Ti3CoIr2Al6 (Cmmm) (at 15 GPa) was studied in r2SCAN, where its longest distance from Ir to its first shell of neighbours equals 2.842 Å and its change in volume equals -7.851 %.
Within PBEsol, rhombohedral ordered Mg0.8Zn0.2S0.2Se0.8 (R3m, No. 160) is found to have a hole mass (harmonic mean over directions) of 0.455 m_e.
tetragonal Ti2MoSb (P4/mmm, No. 123) was studied in optB88-vdW, where its formation energy equals -0.25 eV per atom.
Within LDA, monoclinic MoRu (P21/m, No. 11) (remark: doubtful: it includes the strain energy of another functional's geometry) is found to have a formation energy of 0.17 eV per atom.